With r2SCAN+U, we obtain for Ce2 Cl6 Li1 in P2_1/c a formation enthalpy of -2.50 eV per atom.
With r2SCAN, we obtain for Cu2 La1 Zn2 in I4/mmm a formation enthalpy of -0.24 eV per atom.